DFT results

We ran DFT-r2SCAN on Li2Si (space group R-3m) and found that its cell volume per atom is 16.8 Å3/atom.
We ran r2SCAN+rVV10 on Tl4SrV2O8 (space group #88) and found that its cell volume per atom is 17.6 Å3/atom.